First-principles data

[HISS] yttrium palladium boride Y2Pd6B (space group P4/mmm), neutral Y vacancy, 36-atom cell: average DOS within approximately ±0.4 eV of the Fermi level = 0.231 states/eV per atom